At the optB86b-vdW on r²SCAN geometries level, a Cr substitutional on Ti (Cr_Ti) in Ti2AlN in P6_3/mmc, hexagonal shows a magnetic moment of Cr of 1.22 μB.
According to optB86b-vdW on r²SCAN geometries, an interstitial Cr atom (Cr_i) in pentatitanium trisilicide in P6_3/mcm, hexagonal has a magnetic moment of Cr of 1.17 μB.